crystal; symmetry; case; theory; remark; result; lab value
Al2InGaSb4; P-42m; -; optB88-vdW; doubtful: it includes the strain energy of another functional's geometry; ΔE_mix vs. P-43m Al3InSb4 and P-43m InGa3Sb4 2.630 meV per atom; -
In2SeS; Cm; sheet, 2 layers; PBE+D3(BJ); -; "nearest-neighbor distance averaged over all atoms 2.582 Å; thickness between the outermost atoms 13.68 Å; average spacing between neighboring layers 8.211 Å"; -
SnGeCSi5; Amm2; -; PET-OMat-S (machine-learned potential); -; E_f 0.40 eV per atom; -
trigonal Sn3SiGe4; P3m1, No. 156; Mn atom occupying a Si lattice site, substitution level 1/4; DFT (PBE); -; "D(E) averaged from about 0.4 eV below to about 0.4 eV above E_F 0.158 states/eV per atom; spin polarization near the Fermi level 23.57 %; total spin magnetic moment of the cell 3.311 Bohr magnetons; maximum local spin moment 3.338 Bohr magnetons"; -
cubic Ba4Se3S; Pm-3m, No. 221; -; DFT (PBE); -; atomic volume 36.0 Å3/atom; -
Cu2InAlO4; P-3m1; (10-10) surface, 5.3 Å film; DFT (PBEsol); -; ionization potential (IP) 5.03 eV; -
L12 Fe3Pd; -; (111) surface, 8.5 Å thick; DFT (PBEsol); -; work function Φ 4.85 eV; -
orthorhombic CdSn5O6; Pmm2, No. 25; free-standing 2D crystal, 2L; DFT-LDA; -; cleavage energy E_cl 0.62 J/m2; -
pyrite-type OsS2; Pa-3, No. 205; Ta atom occupying an Os lattice site, dopant: Ta, 12.5%; DFT (PBEsol); -; "total spin magnetic moment of the cell 1.099 Bohr magnetons; maximum local spin moment 0.421 Bohr magnetons"; -
rhombohedral TiBi2AlO6; R-3, No. 148; (11-20) surface, 8.3 Å thick; DFT (PBE); -; calculated E_gap 0.00 eV; -
Hg2P3Cl; C2/c; (001) surface, 15.0 Å film; DFT (PBEsol); doubtful: a missing or small moment may come from starting with too little spin, or none; work function Φ 5.12 eV; -
polar orthorhombic ZrO2; -; (100) surface, 10.5 Å thick; HSE06@PBE; -; CBM depth below vacuum 3.09 eV; ZrO2 (phase not stated): electron affinity 2.07 eV
monoclinic YScTa2O8; P2, No. 3; -; DFT (PBE); doubtful: it includes the strain energy of another functional's geometry; ΔE_mix vs. P2/c YTaO4 and P2/c ScTaO4 15.79 meV per atom; -
orthorhombic Ta3CN2; Amm2, No. 38; -; PET-MAD-S 1.6 (machine-learned potential); -; atomic volume 11.7 Å3/atom; -
monoclinic CaMgTe4; P2_1/c, No. 14; -; DFT (PBE); -; directionally averaged hole effective mass (harmonic mean) 0.528 mₑ; -
monoclinic HfZr2TiO8; Pm, No. 6; neutral Li interstitial, 24-atom supercell, elemental reference states; PW91; doubtful: it includes the strain energy of another functional's geometry; E_form 0.39 eV; -
orthorhombic NbMo3S8; Pmm2, No. 25; -; r²SCAN+D3(BJ); doubtful; D(E) averaged from about 0.4 eV below to about 0.4 eV above E_F 0.224 states/eV per atom; -
tetragonal TaNbC2; P4/mmm, No. 123; -; PET-OMat-S (machine-learned potential); -; "G_Hill 166.9 GPa; VRH Young's modulus 422.6 GPa; elastic constant C11 511.6 GPa; elastic constant C12 248.2 GPa; elastic constant C13 141.2 GPa; elastic constant C33 619.3 GPa"; -
NiAs-type BiNi; P63/mmc; -; DFT (PBEsol); -; atomic volume 18.8 Å3/atom; -
rhombohedral Li2PNO6; R32, No. 155; -; MACE-MPA-0 (machine-learned potential); -; elastic constant C44 3.78 GPa; -
orthorhombic Sb2Se3; Pnma, No. 62; free-standing 2D crystal, 1-layer slab; PBE+D3(BJ); -; CBM effective mass 0.14 mₑ; -
rhombohedral NaYS2; R-3m, No. 166; (11-20) surface, 5.9 Å thick; SevenNet-l3i5 (machine-learned potential); -; specific surface energy 0.92 J/m2; -
orthorhombic Ti2HgSn; Pmmm, No. 47; -; DFT-LDA; -; D(E) averaged from about 0.4 eV below to about 0.4 eV above E_F 0.802 states/eV per atom; -
tetragonal Y2ScAlN4; I4/mmm, No. 139; -; DFT (PBEsol); -; directionally averaged hole effective mass (harmonic mean) 0.353 mₑ; -